Simulation summary

Formula & Symmetry & Functional & Result \\
\hline
tetragonal Ti6CN2 & P42/mnm & r2SCAN & field gradient Vzz (C) 0.65 ×10²¹ V/m²; field gradient's asymmetry (C) 0.20; field gradient Vzz (N) 0.35 ×10²¹ V/m²; field gradient's asymmetry (N) 0.85; quadrupole coupling size (N) 0.172 MHz; highest NQR line (N) 0.165 MHz \\
orthorhombic Ta3V & Cmcm & r2SCAN & field gradient Vzz (V) 0.25 ×10²¹ V/m²; field gradient's asymmetry (V) 0.84; quadrupole coupling size (V) 0.316 MHz; highest NQR line (V) 0.063 MHz \\
tetragonal Ir5In2Sn5 & I4mm & r2SCAN & field gradient Vzz (In) 3.28 ×10²¹ V/m²; field gradient's asymmetry (In) 0.21; quadrupole coupling size (In) 61.3 MHz; highest NQR line (In) 10.2 MHz \\
orthorhombic LiGaSiO4 & Pna21 & r2SCAN & field gradient Vzz (Li) 0.107 ×10²¹ V/m²; field gradient's asymmetry (Li) 0.72; quadrupole coupling size (Li) 0.103 MHz; highest NQR line (Li) 0.056 MHz; field gradient Vzz (Ga) -1.24 ×10²¹ V/m²; field gradient's asymmetry (Ga) 0.81 \\
K2Hg2CdTe4 & C2/m & r2SCAN+rVV10 & field gradient Vzz (K) -0.194 ×10²¹ V/m²; field gradient's asymmetry (K) 0.54; quadrupole coupling size (K) 0.283 MHz; highest NQR line (K) 0.148 MHz; field gradient Vzz (Cd) 17.2 ×10²¹ V/m²; field gradient's asymmetry (Cd) 0.08 \\
RaPbF6 & R-3 & r2SCAN & field gradient Vzz (Ra) 13.3 ×10²¹ V/m²; field gradient's asymmetry (Ra) 0.00; field gradient Vzz (Pb) -13.1 ×10²¹ V/m²; field gradient's asymmetry (Pb) 0.00; field gradient Vzz (F) 13.2 ×10²¹ V/m²; field gradient's asymmetry (F) 0.22 \\
rhombohedral BaY2Rh9 & R-3m & r2SCAN & field gradient Vzz (Ba) 2.18 ×10²¹ V/m²; field gradient's asymmetry (Ba) 0.00; quadrupole coupling size (Ba) 12.4 MHz; highest NQR line (Ba) 6.21 MHz; field gradient Vzz (Y) 3.30 ×10²¹ V/m²; field gradient's asymmetry (Y) 0.00 \\
orthorhombic Rb5SI2Br & Cmcm & r2SCAN+rVV10 & field gradient Vzz (S) 1.26 ×10²¹ V/m²; field gradient's asymmetry (S) 0.81; quadrupole coupling size (S) 2.11 MHz; highest NQR line (S) 1.17 MHz; field gradient Vzz (I) -3.00 ×10²¹ V/m²; field gradient's asymmetry (I) 0.54 \\